ωB97X-D3(BJ) run on the transition state of the gas-phase silylation NbBr5 + SiH4 → Nb(SiH3)Br4 + HBr, singlet path finished: r_H–Br (forming bond) = 1.49 Å, Mayer bond order of the forming H-Br bond = 0.71
ωB97X-D3(BJ) run on gas-phase encounter complex of MoO₂Br₂ and SiH₃OH leading to MoO₂(OSiH₃)Br and HBr, singlet; second reactant: a molecular model of a lone silanol, in its smallest model; surface modeled: silica finished: H–Br distance (bond formed in the reaction) = 2.67 Å, Mayer bond index of the H-Br bond that the reaction creates = 0.00
ωB97X-D3(BJ) run on the reactant complex of the gas-phase protolysis TiBr4 + (CH3)3CNH2 → Ti((CH3)3CNH)Br3 + HBr, singlet finished: H–Br distance (bond formed in the reaction) = 2.67 Å, Mayer bond index of the H-Br bond that the reaction creates = 0.02
ωB97X-D3(BJ) run on transition state of the gas-phase reaction MoO2Br2 + Si(NH2)(OSiH3)3 → MoO2(NHSi(OSiH3)3)Br + HBr, singlet path; second reactant: a molecular model of an amino group on oxide; surface modeled: silicon oxynitride (remark: another of the model's groups binds in the highest saddle, which may lie too low) finished: r_H–Br (forming bond) = 1.52 Å, Mayer bond order of the forming H-Br bond = 0.77
ωB97X-D3(BJ) run on protonolysis reaction NbBr₅(g) + HI(g) → NbBr₄I(g) + HBr(g) finished: length of the new hydrogen–bromine bond in the second reaction product = 1.42 Å, Mayer bond order of the new H-Br bond in the second product = 0.99
ωB97X-D3(BJ) run on first-order saddle point on the gas-phase protolysis pathway from ScBr₃ + HCOOH to Sc(HCOO)Br₂ + HBr, singlet PES finished: r_H–Br (forming bond) = 1.50 Å, Mayer bond order of the forming H-Br bond = 0.79
ωB97X-D3(BJ) run on protonolysis intermediate (TiBr₄ + N₂H₄ → Ti(NH₂NH)Br₃ + HBr, gas phase), singlet spin state, no reacting bonds other than H–N (old) and Ti–N (new) finished: H–Br distance (bond formed in the reaction) = 2.09 Å, Mayer bond index of the H-Br bond that the reaction creates = 0.29
ωB97X-D3(BJ) run on gas-phase encounter complex of MoO₂Br₂ and C₆H₅OH leading to MoO₂(OC₆H₅)Br and HBr, singlet; second reactant: a molecular model of a phenolic hydroxyl; surface modeled: an oxidised carbon mask, or a resist finished: H–Br distance (bond formed in the reaction) = 2.74 Å, Mayer bond index of the H-Br bond that the reaction creates = 0.00
ωB97X-D3(BJ) run on protonolysis intermediate (NbBr₅ + N₂H₄ → Nb(NH₂NH)Br₄ + HBr, gas phase), singlet spin state, no reacting bonds other than H–N (old) and Nb–N (new) finished: H–Br distance (bond formed in the reaction) = 2.12 Å, Mayer bond index of the H-Br bond that the reaction creates = 0.27
ωB97X-D3(BJ) run on reactant-side complex (gas-phase protolysis, TaBr₅ + CH₃OH → Ta(CH₃O)Br₄ + HBr), spin singlet finished: H–Br distance (bond formed in the reaction) = 2.57 Å, Mayer bond index of the H-Br bond that the reaction creates = 0.02
ωB97X-D3(BJ) run on first-order saddle point on the gas-phase protolysis pathway from NbBr₅ + HCOOH to Nb(HCOO)Br₄ + HBr, singlet PES finished: r_H–Br (forming bond) = 1.43 Å, Mayer bond order of the forming H-Br bond = 0.95
ωB97X-D3(BJ) run on reaction MoO₂Br₂(g) + SiHCl₃(g) → MoO₂(SiCl₃)Br(g) + HBr(g) finished: length of the new hydrogen–bromine bond in the second reaction product = 1.42 Å, Mayer bond order of the new H-Br bond in the second product = 0.99
ωB97X-D3(BJ) run on first-order saddle point on the gas-phase protolysis pathway from TaBr₅ + CH₃OH to Ta(CH₃O)Br₄ + HBr, singlet PES finished: r_H–Br (forming bond) = 1.55 Å, Mayer bond order of the forming H-Br bond = 0.71
ωB97X-D3(BJ) run on reactant complex of the gas-phase protolysis MoO2Br2 + HN(CH3)2 → MoO2(N(CH3)2)Br + HBr, spin singlet finished: H–Br distance (bond formed in the reaction) = 2.68 Å, Mayer bond index of the H-Br bond that the reaction creates = 0.00
ωB97X-D3(BJ) run on transition-state structure for vapor-phase formation of MoO₂(OSiH₂OSiH₂OH)Br and HBr from MoO₂Br₂ and HOSiH₂OSiH₂OH, singlet path; second reactant: a molecular model of a pair of neighbouring silanols; surface modeled: silica (remark: another of the model's groups binds in the highest saddle, which may lie too low) finished: r_H–Br (forming bond) = 1.57 Å, Mayer bond order of the forming H-Br bond = 0.68
ωB97X-D3(BJ) run on BBr₃ + SiH₄ → BBr₂SiH₃ + HBr silylation transition state in the gas phase, singlet PES finished: r_H–Br (forming bond) = 1.62 Å, Mayer bond order of the forming H-Br bond = 0.50